Computed values

Crystal; Symmetry; Case; Theory; Remark; Substitution energy [eV]
calcium titanium antimonide (CaTiSb2); R-3m; Ga_Ti, sublattice concentration 1/7; HSE06; -; 2.05
hafnium niobium antimonide (Hf2NbSb); P4/mmm; Zr_Nb, sublattice concentration 1/8; PBEsol; -; -0.06
Cu3AsSe4; I-42m; Be substituting for Cu (site 1 of 2), 1 in 12; PBEsol; -; -0.70
silver mercury aluminum selenide (AgHg2AlSe4); I-42m; In_Hg, sublattice concentration 1/8; PBEsol; -; -0.16
Hg4ZnSeTe4; I-4; Al_Hg, sublattice concentration 1/12; r²SCAN; -; -0.34
KLi2As; R-3m; S substituting for As, 1 in 16; PET-OMat-S (machine-learned potential); -; -0.98
Hf8C4N3; C2/m; Nb_Hf (next to 4 C and 1 N), sublattice concentration 1/16; r²SCAN; -; 0.71
delta′-Ti2N; I41/amd; La_Ti, sublattice concentration 1/20; r²SCAN; doubtful; 3.45
alpha-Sn; Fd-3m; Pb substituting for Sn, 1 in 32; PBEsol; -; 0.41
ScCoBN; P4/nmm; Bi_Sc, sublattice concentration 1/8; LDA; doubtful: it includes the strain energy of another functional's geometry; 7.08
fct CoPt; -; Lu_Pt, sublattice concentration 1/16; HSE06; -; -0.22
GeS2; P42/nmc; Se substituting for S, 1 in 16; PET-OMAD-S+D3(BJ) (machine-learned potential); -; 0.43
GeSb2Se2Te2; Cm; Bi_Te (next to 3 Ge and 3 Sb), sublattice concentration 1/12; r²SCAN; doubtful: it includes the strain energy of another functional's geometry; 0.69
titanium iridium boride (Ti2Ir6B); P4/mmm; Pd_Ir (13-fold site), sublattice concentration 1/24; r²SCAN+rVV10; doubtful: it includes the strain energy of another functional's geometry; 0.44
4H-ZnS; -; Ge_S (site 1 of 2), sublattice concentration 1/16; PET-OMat-S (machine-learned potential); -; 3.87
cobalt copper sulfide (Co3CuS8); R-3; Te_S (next to 3 Co and 1 S), sublattice concentration 1/16; r²SCAN; -; 0.88